We ran r2SCAN with spin–orbit coupling on monoclinic Se5Te (C2) (remark: The undoped crystal's own electrons and holes change the coefficient by 10 μV/K or more up to 10¹⁸ per cm³ at 900 K, and the second set's often at heavier doping and lower temperature too. Those values hang on the gap, and on giving electrons and holes the same relaxation time. r2SCAN usually makes a gap too narrow. HSE06 gives these bands a gap of 1.28 eV) and found that its carrier concentration n = p in the undoped material at 600 K is 1.4e+16 per cm³ and its carrier concentration n = p in the undoped material at 900 K is 5.3e+17 per cm³.
When CB electrons in triclinic As3Ca5FO12 apatite is calculated with HSE06 with spin–orbit coupling, the Seebeck coefficient S at T = 900 K and doping concentration 1e+18 cm⁻³ is -542 μV/K, the Seebeck coefficient S at T = 900 K and doping concentration 1e+19 cm⁻³ is -345 μV/K and the Seebeck coefficient S at T = 900 K and doping concentration 1e+20 cm⁻³ is -162 μV/K.
When orthorhombic BaSrAl4O8 (barium strontium aluminum oxide) (Imm2) is calculated with DFT-HSE06, the electronic dielectric constant is 2.79, the index of refraction is 1.67, the refractive index anisotropy (Δn) is 0.016, the reflectivity below the band gap is 0.063 and the electronic polarizability is 17.3 Å³ per formula unit.
We ran DFT-r2SCAN on Si 2p core electrons in tetragonal ordered MgSn0.5Si0.5P2 (I-4) (reference: silicon, in space group 227) and found that its binding energy with respect to the top of the valence band is 99.56 eV, its XPS binding energy shift is 0.77 eV, its initial-state component of the XPS chemical shift is 0.50 eV and its final-state contribution to the core-level shift is 0.27 eV.
We ran DFT-r2SCAN on orthorhombic LaFeSi2 (lanthanum iron silicide) (Cmcm) and found that its average on-site harmonic force constant for lanthanum is 122 N/m, its average on-site harmonic force constant for iron is 143 N/m and its average on-site harmonic force constant for silicon is 129 N/m.
When Cu2BeSiS4 (I-42m) is calculated with DFT-r2SCAN, the hole Fröhlich parameter αh is 0.508, the hole polaron binding energy is 31 meV, the polaron-renormalized hole effective mass is 0.93 m0 and the average longitudinal optical (LO) phonon energy is 61 meV.
We ran r2SCAN+U on triclinic BaMn2O14P4 (P-1) and found that its computed minimum vertical gap between the valence and conduction bands is 1.65 eV.
When rhombohedral CaY2SnO6 (calcium yttrium tin oxide) (R3) is calculated with DFT-r2SCAN, the C15 is 8.8 GPa.